Simulation summary

[DFT-HSE06] La2AgSn2(100) slab (P4/mbm), 11.4 Å film: DOS within ~0.2 eV of E_F = 0.575 states/eV per atom